First-principles data

GeMgO4Zn (Imma) / vdW-DF-C09 / energy of mixing from Mg2GeO4 and Zn2GeO4 in the Fd-3m structure: -5.417 meV/atom